| formula | symmetry | theory | ρ_calc [g/cm³] |
|---|---|---|---|
| monoclinic Cu₂AuF₈ | C2/m, monoclinic | r²SCAN+rVV10 | 5.51 |